SrPt₂Al₂ (space group I4/mmm) / DFT (r2SCAN) / enthalpy of formation: -1.07 eV atom⁻¹